DFT results

compound	symmetry	system	functional	atomic volume [A^3/atom]
Ru<sub>3</sub>Ge	Pm-3m, No. 221	-	GGA-PBEsol	14
Mn<sub>2</sub>C	Pnnm, No. 58	UUDD spin arrangement	GGA-PBEsol	9